Simulation summary

When neutral Ge_i in SnGe2Si5 (P3m1, No. 156) (48-atom simulation cell) is calculated with GFN1-xTB (tight binding), the DOS within ~0.4 eV of E_F is 0.220 states/eV per atom. We ran PBEsol on CaLa2Cu4Si4 (Immm) and found that its DOS within ~0.4 eV of E_F is 0.451 states/eV per atom.